Computed values

Crystal, Symmetry, Case, Method, Remark, Result
LaYBC2 (1 0 0), I4mm, 9.4 Å slab, BEEF-vdW, -, DOS within ~0.2 eV of E_F 0.557 states/eV per atom
NbW2Mo3, Cmmm, "(010) surface, 4.7 Å film", r²SCAN+D3(BJ)-ATM, -, DOS within ~0.2 eV of E_F 1.950 states/eV per atom
intermetallic Y3Fe4Ga4 (0 0 1), I-43m, 3.6 Å slab, HSE06, -, DOS within ~0.2 eV of E_F 0.420 states/eV per atom; spin polarization near the Fermi level 62.54 %; max. atomic spin moment m_s 2.922 μ_B
intermetallic Mg2PdSn2 (0 0 1), I4_1/amd, 9.8 Å slab, r²SCAN+rVV10, doubtful, DOS within ~0.2 eV of E_F 0.413 states/eV per atom
intermetallic Rh2Pt3, I4/mmm, -, PBEsol, -, DOS within ~0.2 eV of E_F 1.753 states/eV per atom
intermetallic WPtAu (0 0 1), P4/nmm, 12.3 Å slab, PBEsol, -, DOS within ~0.2 eV of E_F 0.340 states/eV per atom
intermetallic ZrCd, P4/nmm, -, PBEsol, -, DOS within ~0.2 eV of E_F 0.695 states/eV per atom; average band velocity magnitude at E_F 4.042 10⁵ m/s
intermetallic WIr2Ga (1 1 0), P4/mmm, 10.0 Å slab, PBEsol, doubtful, DOS within ~0.2 eV of E_F 0.634 states/eV per atom
CoPdP (cobalt palladium phosphide), P4/nmm, "(1 0 0) face, 7.1 Å slab", LDA, doubtful, DOS within ~0.2 eV of E_F 0.577 states/eV per atom
ZrTi2C3 (zirconium titanium carbide), I4/mmm, -, r2SCAN, -, DOS within ~0.2 eV of E_F 0.126 states/eV per atom
intermetallic Ru6Pt (1 0 0), C2/m, 13.3 Å slab, HSE06, -, DOS within ~0.2 eV of E_F 0.875 states/eV per atom
ZrTa2C (zirconium tantalum carbide), Cmmm, "(1 0 0) face, 7.2 Å slab", r²SCAN+rVV10, -, DOS within ~0.2 eV of E_F 0.873 states/eV per atom
Y6C2N, C2/m, -, LDA, -, DOS within ~0.2 eV of E_F 0.914 states/eV per atom
intermetallic WMo8, I4/mmm, -, r2SCAN, -, DOS within ~0.2 eV of E_F 0.544 states/eV per atom
intermetallic Pd6AuZn2, -, "(010) film, ~11 Å slab cut parallel to {001} of the tetragonal parent structure, with Pt occupying the outermost Pd sites", BLYP, -, DOS within ~0.2 eV of E_F 0.684 states/eV per atom
intermetallic TiRu3RhAl3 (1 1 0), P4mm, 4.2 Å slab, PBEsol, -, DOS within ~0.2 eV of E_F 1.270 states/eV per atom